Computed values

With r²SCAN+D4, we obtain for the V_Zn (q = 0) defect in tetragonal Ag₉Zn₂Ga (space group P4/mmm) (pure-element reservoirs, 24-atom supercell) a formation energy E_f of 0.74 eV.

Calculations on the V_Pt (q = 0) defect in rhombohedral Pt₂Te₃ (space group R3̄c) (Te-rich environment, 30 atoms per supercell) with HSE06 (remark: doubtful: it includes the strain energy of another functional's geometry) yield a formation energy E_f of -0.09 eV.

With LDA, we obtain for the V_Ge (q = 0) defect (site 2 of 3) in tetragonal Y₂CuNi₃Ge₄ (space group P4̄m2) (pure-element reservoirs, 30-atom supercell) (remark: doubtful: it includes the strain energy of another functional's geometry) a formation energy E_f of 2.32 eV.

With r²SCAN+SOC, we obtain for the Zrᵢ (q = 0) defect in triclinic Zr₃Pd₄Sb₄ (space group P1) (pure-element reservoirs, 33-atom supercell) (remark: doubtful: it includes the strain energy of another functional's geometry) a formation energy E_f of -1.30 eV.